DFT results

[r2SCAN] Ag1 Al1 Hg2 S4 (space group I-42m, No. 121): ρ_calc = 5.85 g/cm3, signed distance to the hull of all other phases (positive above) = 17 meV atom⁻¹
[GW (G₀W₀@r2SCAN)] HgF2·H2O (space group Cm, No. 8), start: r²SCAN: theoretical E_gap = 4.83 eV